DFT results

crystal	symmetry	theory	result
BBrO3Pb2	P321	AM05	ΔEf -1.61 eV per atom
AsCaCo2P	I4mm	DFT-PBEsol	density 5.979 g cm⁻³; average distance from each atom to its closest neighbor 2.381 angstrom; lattice parameter a 3.863 angstrom; unit-cell edge length c 9.822 angstrom; average distance from the Ca site to its 16 nearest neighbors 3.075 angstrom